Crystal & Case & Theory & Minimum Ir–Ir distance within the cluster [Å] & Shortest bond length to surface S [Å] & Overall charge state of the cluster from Bader charge analysis [e] & m$_{s}$ of the cluster (Hirshfeld, net) [Bohr magnetons] & Adhesion energy relative to the free cluster frozen in its supported geometry (positive = bound) [eV] \\
\hline
iridium cluster (n = 2) on a monolayer MoS$_{2}$ support & energetically best mounded or standing shape & r2SCAN+rVV10 & 2.30 & 2.29 & 0.14 & 3.0 & 2.96 \\